DFT results

| Formula | Symmetry | Case | Theory | Remark | Result |
|---|---|---|---|---|---|
| As2CLi2 | I4/mmm, #139 | - | DFT-PBEsol | - | elastic constant C11 35.03 GPa; elastic constant C12 10.23 GPa; elastic constant C13 15.31 GPa; elastic constant C33 16.11 GPa; elastic constant C44 -1.23 GPa |
| CoRu2Si | F-43m, #216 | - | MACE-MPA-0 (machine-learned potential) | doubtful: the cell is unstable against strain in DFT | elastic constant C11 197.7 GPa; elastic constant C12 288.1 GPa; elastic constant C44 9.23 GPa |
| Li7Nb | Fm-3m, #225 | - | DFT-HSE06 | doubtful: the cell is unstable against strain in DFT | elastic constant C11 -1.51 GPa; elastic constant C12 37.92 GPa; elastic constant C44 12.20 GPa |
| beta-NbRu | - | - | PET-OMat-S (machine-learned potential) | doubtful: the cell is unstable against strain in DFT | elastic constant C11 200.8 GPa; elastic constant C12 236.7 GPa; elastic constant C44 57.11 GPa |
| AgCu6 | R-3m, #166 | - | MACE-MPA-0 (machine-learned potential) | - | elastic constant C11 189.5 GPa; elastic constant C12 91.09 GPa; elastic constant C13 74.27 GPa; elastic constant C33 198.0 GPa; elastic constant C44 19.80 GPa |
| Pb2ZnGe2O7 | P-421m | - | MACE-MPA-0 (machine-learned potential) | - | elastic constant C11 78.80 GPa; elastic constant C12 68.73 GPa; elastic constant C13 33.93 GPa; elastic constant C33 97.33 GPa; elastic constant C44 -3.33 GPa |
| Ba2CuBr6 | I4/mmm | - | SevenNet-0 (machine-learned potential) | - | elastic constant C11 36.01 GPa; elastic constant C12 25.22 GPa; elastic constant C13 22.78 GPa; elastic constant C33 33.53 GPa; elastic constant C44 -8.08 GPa |
| Ge2TiW2 | P4/mbm, #127 | - | PET-MAD-S 1.6 (machine-learned potential) | - | elastic constant C11 107.9 GPa; elastic constant C12 253.4 GPa; elastic constant C13 150.4 GPa; elastic constant C33 292.5 GPa; elastic constant C44 119.0 GPa |
| Sr2LaTaO6 | R-3 | on the lattice of Ca2LaTaO6 | DFT-PBEsol | - | elastic constant C11 259.7 GPa; elastic constant C12 184.7 GPa; elastic constant C13 110.9 GPa; elastic constant C33 201.9 GPa; elastic constant C44 -29.80 GPa |
| Cl3Na | R-3m, #166 | - | DFT-r2SCAN | - | elastic constant C11 14.79 GPa; elastic constant C12 10.77 GPa; elastic constant C13 16.98 GPa; elastic constant C33 69.49 GPa; elastic constant C44 -0.64 GPa |
| LaZnAl2Sn | I4mm | - | PET-OMAD-S (machine-learned potential) | - | elastic constant C11 82.64 GPa; elastic constant C12 65.91 GPa; elastic constant C13 47.01 GPa; elastic constant C33 98.39 GPa; elastic constant C44 -34.00 GPa |
| O4Pb2Ta | I4/mmm, #139 | - | MACE-MPA-0 (machine-learned potential) | doubtful: the cell is unstable against strain in DFT | elastic constant C11 225.2 GPa; elastic constant C12 73.05 GPa; elastic constant C13 74.54 GPa; elastic constant C33 143.1 GPa; elastic constant C44 -20.82 GPa |